r²SCAN gives rocksalt scandium monosulphide (spin-orbit: if heavy) a logarithmic average phonon frequency ω_log in r2SCAN, including any spin-orbit correction of 16.2 meV, a London magnetic penetration depth of the defect-free crystal (r2SCAN plus any SOC correction) of 40 nm, a ξ_0 (clean limit, r2SCAN + any SOC correction) of 66 nm, a superconducting gap variation across the Fermi surface (r2SCAN, SOC-corrected where applicable) of 54 %, a λ⟨ω²⟩ (r2SCAN, with any SOC correction) of 324 meV² and a μ₀H_c(0 K) of 94 mT.
r²SCAN gives orthorhombic In₂Mg₅Ba [Immm, orthorhombic] (spin-orbit: if heavy) a logarithmic average phonon frequency ω_log in r2SCAN, including any spin-orbit correction of 13.1 meV, a λ⟨ω²⟩ (r2SCAN, with any SOC correction) of 88 meV² and a clean-limit depairing current density of 0.00 MA/cm².
r²SCAN gives orthorhombic Sc₄GeS₃ [Cmmm, orthorhombic] (spin-orbit: if heavy) a logarithmic average phonon frequency ω_log in r2SCAN, including any spin-orbit correction of 23.1 meV, a London magnetic penetration depth of the defect-free crystal (r2SCAN plus any SOC correction) of 50 nm, a ξ_0 (clean limit, r2SCAN + any SOC correction) of 4962 nm, a λ⟨ω²⟩ (r2SCAN, with any SOC correction) of 226 meV² and a μ₀H_c(0 K) of 1 mT.
r²SCAN predicts that cubic InRuSc₂ [Fm-3m, cubic] (spin-orbit: if heavy) has a logarithmic average phonon frequency ω_log in r2SCAN, including any spin-orbit correction of 11.7 meV and a λ⟨ω²⟩ (r2SCAN, with any SOC correction) of 96 meV².